Simulation summary

| compound | system | method | remark | result |
|---|---|---|---|---|
| Al(Me-amd)Cl adsorbed on Al-terminated NiAl(100) | Me-amd: N,N'-dimethylacetamidinate | rev-vdW-DF2 | - | carbon–carbon bond length in the adsorbate 1.52 Å; Al-Cl bond length of the adsorbed species 2.14 Å |
| cyclo-CH2CH2CH2CH2CH2CH2 adsorbed on the Si/Ti-terminated Ti5Si3(0001) surface | - | rev-vdW-DF2 | the program warned about an electronic state | carbon–carbon bond length in the adsorbate 1.53 Å |